Simulation summary

Formula & Symmetry & Case & Theory & Calculated energy gap [eV] & measured \\
\hline
La$_{4}$PdAuSn$_{8}$ & Cm & - & hybrid DFT (HSE06) & 0.00 & - \\
oxygen difluoride (OF$_{2}$) & Fm$\bar{3}$m & - & r2SCAN+D3(BJ) & 0.00 & - \\
C$_{8}$H$_{10}$N$_{2}$ & P2$_{1}$/c & P = 8 GPa & HISS & 7.45 & - \\
Ba2PbMoO6 & I4/m & - & hybrid DFT (HSE06) & 2.37 & - \\
LaCuF$_{4}$ & P4/mmm & - & hybrid DFT (HSE06) & 3.16 & - \\
Ge3Sn8C & P3m1 & +1.5% biaxial strain in the (0001) plane & hybrid DFT (HSE06) & 0.00 & - \\
MgHgSn$_{2}$Sb$_{4}$ & I$\bar{4}$ & - & SG4 & 0.00 & - \\
cobalt digermanide (CoGe$_{2}$) & C2/m & +1% (001) biaxial strain & hybrid DFT (HSE06) & 0.00 & unstrained CoGe2 (phase not stated): band gap = 0 eV (metallic, no gap) \\
alpha-Bi$_{2}$SeO$_{5}$ & - & [001]–[100] shear strain: +3.6% & HSE06+D3(BJ) & 4.09 & - \\
Ca3Ag2In & P4/mmm & - & HISS & 0.00 & - \\
Pb$_{4}$Zn$_{2}$Se$_{3}$Te$_{3}$ & C2/m & P = 4.5 GPa & DFT (r2SCAN) & 0.00 & - \\
TiCoPtAl & Pmma & - & DFT (r2SCAN) & 0.00 & - \\